Computed values

Aniline adsorbed on bare Ir(111) surface (A = 1.02 nm², P = 10 Pa) was studied in transition-state theory on optB88-vdW//r2SCAN+rVV10 (remark: not checked against measurements), where its log10 θeq of the intact molecule at 250 °C, neglecting reactions equals 0.0.
Within DFT-LDA, rutile TiO₂ with 2 Ti replaced by Ga and 1 oxygen vacancy in a supercell of 8 formula units (coherent (110) epitaxy on IrO₂, most stable of the configurations tested, P1, ideal rutile setting with a ≤ b, single-domain state at 0 K, strain held fixed) (remark: the same calculation in r2SCAN+rVV10 missed its lab check; for one orientation of the dopants; the cell is polar, so this may be a frozen ferroelectric's response; undoped rutile TiO2 comes out much too soft) is found to have a lowest principal static dielectric constant of 43.1, a middle eigenvalue of ε_static of 71.7 and a largest principal component of the total (electronic + ionic) static dielectric tensor of 111.